DFT results

Q: What does r2SCAN+rVV10 give for Si0.5Ge0.5(100)(2×1) with one H per dimer atom, after H-to-Br exchange of 4.9 H/nm² (A = 1.23 nm² per surface cell) (remark: from a provisional projection; one random arrangement of the alloy)?
A: The mean ICOHP of the intact back bonds to Ge, Si before the modification (surface Ge bonded to 1 Br of the added atoms) is -5.14 eV and the mean ICOHP of the intact back bonds to Ge, Si after the modification (surface Ge bonded to 1 Br of the added atoms) is -5.02 eV.